Simulation summary

When the neutral hydrogen interstitial (H_i) in Y-Pt-Zn compound Y3PtZn2 (P-3m1) (periodic cell with 36 atoms) is calculated with HSEsol, the N(E) within ~0.4 eV of EF is 0.458 states/eV per atom.

We ran PET-OMat-S (machine-learned potential) on a neutral Co vacancy in CoNi2Sb (P4/mmm) (32-atom cell, from the pure elements) and found that its defect formation energy is 0.3 eV.

When anorpiment (arsenic trisulfide) is calculated with r²SCAN0, the calculated widest DOS gap near the Fermi level EF is 3.545 eV and the calculated E_LUMO − E_HOMO is 3.545 eV. As measured, As2S3 (amorphous) has an optical gap of 2.4 eV (optical absorption and photoconductivity).

We ran PET-OMAD-S (machine-learned potential) on Zr5Sc3Pb8 (Cm) and found that its θD from the mean sound velocity is 180.3 K.

When a (100) slab of Ag-Sn compound Ag3Sn (~9 Å thick ({11-20} of the parent hexagonal lattice), outermost Ag replaced by Cu) is calculated with N12 (remark: doubtful), the N(E) within ~0.2 eV of EF is 0.450 states/eV per atom.

We ran r²SCAN+SOC on a (10-10) slab of molybdenum platinum carbide Mo2PtC (P-3m1) (10.0 Å thick film) and found that its surface energy γ is 2.1 J m-2.

We ran vdW-DF2 on a (1 0 0) slab of Ag-Cu-Al compound AgCu4Al2 (I4/mmm) (7.5 Å thick film) and found that its N(E) within ~0.2 eV of EF is 0.284 states/eV per atom.

When tin-site bismuth (BiSn) in Pt-Zn-Sn compound Pt9ZnSn2 (P4/mmm) (1 out of 8) is calculated with r2SCAN, the a-axis length is 3.990 angstrom, the length of lattice vector c is 11.97 angstrom, the average bond length at the dopant site (12 nearest neighbors) is 2.896 angstrom and the change in average atomic volume is 0.673 %.

When a (0 1 0) slab of Y-Rh-In compound Y2Rh2In (Immm) (8.7 Å thick film) is calculated with vdW-DF3-opt1, the vacuum work function is 3.9 eV.

We ran LDA on the (010) surface of AuGaS2 (Cc) (16.8 Å film) and found that its electron affinity (EA) is 4.5 eV.

We ran r2SCAN on a neutral rhodium-on-niobium antisite defect (RhNb) in Nb-Rh-Co compound NbRhCo4 (F-43m) (24-atom supercell, elemental reference states) (remark: doubtful: it includes the strain energy of another functional's geometry) and found that its defect formation energy is 0.7 eV.

When the neutral carbon interstitial (C_i) in Hf-Ru-Al compound Hf2RuAl3 (R-3m) (24-atom supercell, elemental reference states) is calculated with HSE06 (remark: doubtful: it includes the strain energy of another functional's geometry), the defect formation energy is 1.2 eV.